{"compound": "GaAlO3", "space_group": "Cm", "method": "PBEsol", "electron band mass [m_e]": 0.31}
{"compound": "ScHS2", "space_group": "Cmc2_1", "system": "(010) in-plane biaxial strain of +1%", "method": "PBE+D3(BJ)", "strain energy [meV per atom]": 1.277, "avg. in-plane stress (+ = tension) [GPa]": 1.121}